Simulation summary

Crystal; Symmetry; Functional; Result
vanadium monoxide; R3m; r2SCAN+U; "spontaneous magnetization 0.00 T; energy gain of the FM state over the most stable alternative spin configuration -384 meV per magnetic atom"
Ba₂O₆ReTi; Fm-3m; r2SCAN+U; "spontaneous magnetization 0.00 T; magnitude of the spin polarization at the Fermi level 0.0 %; energy gain of the FM state over the most stable alternative spin configuration -168.7 meV per magnetic atom"